Compound & Case & Method & Remark & E$_a$ relative to separately adsorbed reactants [eV] \\
\hline
reaction CCHCHCHC* + O* → CCHCCHC* + OH* on the Ni(111) surface & - & rev-vdW-DF2 & this method missed its lab check; a much lower path may exist & 1.99 \\
the reaction Ru(EtCp)* + H* → Ru* + EtCpH* on Ru(0001) & EtCpH: 1-ethylcyclopentadiene & rev-vdW-DF2 & this method missed its lab check; the saddle has no imaginary mode on a rigid slab; the saddle is only one stage's, and another may be higher; DFT didn't follow the whole path & 1.62 \\
the reaction CH3C(O)CH2O* + O* → CH2C(O)CH2O* + OH* on Cu(111) & - & optB88-vdW//rev-vdW-DF2 & the same calculation in rev-vdW-DF2 missed its lab check & 0.35 \\
W(CH$_3$)$_6$* + H* → W(CH$_3$)$_5$* + CH$_4$* on Si-terminated tetragonal WSi$_2$(112) & - & rev-vdW-DF2 & this method missed its lab check & 0.93 \\
reaction CHCHCHCHCC* + O* → CHCCHCHCC* + OH* on the Mo(110) surface & - & rev-vdW-DF2 & this method missed its lab check; a lower path, on which other bonds change too, may exist & 1.68 \\
reaction MoCl4* + Si* → MoCl3* + SiCl* on Si-terminated hexagonal MoSi2(10-11) & - & r2SCAN+rVV10//rev-vdW-DF2 & the same calculation in rev-vdW-DF2 missed its lab check; the surface itself rearranges & 0.58 \\
Langmuir–Hinshelwood step Ti(CH$_3$)* + H* → Ti* + CH$_4$* on the N/Ti-terminated (100) face of TiN & - & optB88-vdW//rev-vdW-DF2 & the same calculation in rev-vdW-DF2 missed its lab check; the saddle is only one stage's, and another may be higher; a lower minimum lies just before the saddle; DFT didn't follow the whole path & 0.29 \\
the reaction Ti(CH3)I3* + H* → TiI3* + CH4* on Al-terminated γ-TiAl(110) & - & optB88-vdW//rev-vdW-DF2 & the same calculation in rev-vdW-DF2 missed its lab check & 1.56 \\
reaction CH$_2$CHCCH$_2$* + O* → CH$_2$CCHCH* + OH* on the Ir(111) surface & - & rev-vdW-DF2 & this method missed its lab check & 1.45 \\
reaction Al(CH$_3$)$_2$Cl$_2$* + RuCl(CO)$_3$* → Ru(CH$_3$)Cl(CO)$_3$* + Al(CH$_3$)Cl$_2$* on the Al-terminated RuAl(100) surface & - & optB88-vdW//rev-vdW-DF2 & the same calculation in rev-vdW-DF2 missed its lab check & 1.81 \\
reaction Rh(CH$_2$CHCH$_2$)$_3$* + O* → Rh(CH$_2$CHCH$_2$)$_2$(CH$_2$CHCH)* + OH* on the Rh(211) surface & - & r2SCAN+rVV10//rev-vdW-DF2 & the same calculation in rev-vdW-DF2 missed its lab check; the slab's lower magnetic state isn't used & 1.35 \\
reaction Sc(acac)* + H* → Sc* + Hacac* on Al/Sc-terminated Al3Sc(111) & Hacac: acetylacetone (enol), acac: acetylacetonate & rev-vdW-DF2 & this method missed its lab check; the saddle is only one stage's, and another may be higher; the barrier may be too low, as DFT didn't follow the whole path; DFT didn't follow the whole path & 3.58 \\
the reaction AlH3Cl* + WO2Cl* → WHO2Cl* + AlH2Cl* on W(110) & - & rev-vdW-DF2 & this method missed its lab check & 0.49 \\
reaction Mo((CH3)3CNH)(NH2)* + H* → Mo(NH2)* + (CH3)3CNH2* on Mo/N-terminated β-Mo2N(001) & - & RPBE//rev-vdW-DF2 & the program warned about an electronic state; only an estimate, as no saddle converged & 1.64 \\
reaction MoH* + H* → Mo* + H$_2$* on Si-terminated Mo$_3$Si(110) & - & RPBE//rev-vdW-DF2 & the saddle is only one stage's, and another may be higher; DFT didn't follow the whole path & 0.74 \\
reaction CH$_3$N(C)CHCN(CH)CH$_3$* + O* → CH$_3$N(C)CHCN(C)CH$_3$* + OH* on the Co(0001) surface & - & rev-vdW-DF2 & this method missed its lab check & 1.03 \\
NH$_3$* + Cl* → NH$_2$* + HCl* step on the (100) surface of HfN with mixed Hf/N termination & - & rev-vdW-DF2 & this method missed its lab check; the program warned about an electronic state; freeing the products takes more than this barrier; a lower minimum lies just before the saddle; a reactant or product has no intact minimum & 1.96 \\
the reaction NH* + O* → OH* + N* on Si-terminated ZrSi2(021) (axes c < a < b) & - & rev-vdW-DF2 & this method missed its lab check & 1.21 \\
the reaction Rh(C2H5)(PF3)2* + H* → Rh(PF3)2* + C2H6* on Al/Rh-terminated RhAl(110) & - & r2SCAN+rVV10//rev-vdW-DF2 & the same calculation in rev-vdW-DF2 missed its lab check & 0.46 \\
the reaction H2* + I* → HI* + H* on Al-terminated Al3Ta(110) & - & RPBE//rev-vdW-DF2 & - & 1.64 \\
the reaction IrCl(CO)3* + AlCl3* → Ir(CO)3* + AlCl4* on Al/Ir-terminated IrAl(110) & - & optB88-vdW//rev-vdW-DF2 & the same calculation in rev-vdW-DF2 missed its lab check; only an estimate, as no saddle converged; further bonds break past the saddle & 0.31 \\
elementary step CoCl$_2$* + SiCl$_3$* → CoCl* + SiCl$_4$* on Co/Si-terminated CoSi(100) & - & r2SCAN+rVV10//rev-vdW-DF2 & the same calculation in rev-vdW-DF2 missed its lab check; the energy of spin polarization is rev-vdW-DF2's; the slab's lower magnetic state isn't used; the top lies below the separated reactants or products & 1.37 \\
elementary step SiN(CH$_3$)$_2$* + H* → HN(CH$_3$)$_2$* + Si* on Mo$_5$Si$_3$(110) with Si termination & - & r2SCAN+rVV10//rev-vdW-DF2 & the same calculation in rev-vdW-DF2 missed its lab check; the saddle is only one stage's, and another may be higher; DFT didn't follow the whole path & 2.01 \\
reaction TiCl4* + SiH3* → TiCl3* + SiH3Cl* on Si-terminated TiSi(210) (axes b < c < a) & - & r2SCAN+rVV10//rev-vdW-DF2 & the same calculation in rev-vdW-DF2 missed its lab check & 0.89 \\